{"compound": "hexagonal Al9Fe2Sr", "space_group": "P6/mmm, #191", "method": "r2SCAN+SOC", "magnetic anisotropy constant [MJ/m³]": 0.058, "magnetic anisotropy energy [meV per magnetic atom]": 0.038}
{"compound": "trigonal Cu2GdInO4", "space_group": "P-3m1, #164", "method": "r2SCAN+SOC", "magnetic anisotropy constant [MJ/m³]": 0.19, "magnetic anisotropy energy [meV per magnetic atom]": 0.14}
{"compound": "A15 Cr3Ir", "method": "r2SCAN+SOC", "magnetic anisotropy constant [MJ/m³]": -2.25, "magnetic anisotropy energy [meV per magnetic atom]": -0.25}
{"compound": "hexagonal B2Fe3Sc", "space_group": "P6/mmm, #191", "method": "r2SCAN+SOC", "magnetic anisotropy constant [MJ/m³]": 0.82, "magnetic anisotropy energy [meV per magnetic atom]": 0.11, "magnetic anisotropy field [T]": 2.5, "magnetic hardness parameter": 1.21, "bound on the energy product [kJ/m³]": 140}
{"compound": "orthorhombic CaCrN4Zr2", "space_group": "Cmcm, #63", "method": "r2SCAN+SOC", "magnetic anisotropy constant [MJ/m³]": 0.057, "magnetic anisotropy energy [meV per magnetic atom]": 0.036}
{"compound": "monoclinic LiFeP2O7 (lithium iron(III) pyrophosphate)", "space_group": "P2_1, #4", "method": "r2SCAN+SOC", "magnetic anisotropy constant [MJ/m³]": 0.031, "magnetic anisotropy energy [meV per magnetic atom]": 0.025}
{"compound": "VNi9Sb2", "space_group": "P4/mmm", "method": "r2SCAN+SOC", "magnetic anisotropy constant [MJ/m³]": 0.62, "magnetic anisotropy energy [meV per magnetic atom]": 0.14}
{"compound": "orthorhombic CrCuS4Tl2", "space_group": "Fddd, #70", "method": "r2SCAN+SOC", "magnetic anisotropy constant [MJ/m³]": 0.10, "magnetic anisotropy energy [meV per magnetic atom]": 0.12}